| formula | system | method | remark | result |
|---|---|---|---|---|
| a-InGaZnO4 | O atom (bonded to 1 In and 2 Ga; 3.15 Å from the defect) at an O vacancy holding one H (charge +1; as H on metal; the missing O was bonded to 2 Ga and 1 Zn; nearest metals Ga at 1.8 Å, Zn at 1.8 Å, Ga at 2.9 Å, Zn at 3.8 Å and Ga at 3.9 Å) | DFT-r2SCAN | such values missed their lab check; a learned potential made the glass | ¹⁷O quadrupole coupling constant (C_Q) 5.77 MHz; quadrupolar asymmetry parameter ηQ 0.45 |
| amorphous Ga2O3 | O atom (bonded to 3 Ga; 3.16 Å from the defect) at interstitial H (charge -1; as a hydroxyl; nearest metals Ga at 2.5 Å, Ga at 2.5 Å, Ga at 2.8 Å, Ga at 3.0 Å and Ga at 3.0 Å) | HSE06 on r²SCAN geometries | such values missed their lab check; a learned potential made the glass; metals trap two of the electrons, and in HSE06 such forms are almost never as stable as charge +1; includes a lasting rearrangement of the glass | ¹⁷O quadrupole coupling constant (C_Q) 5.70 MHz |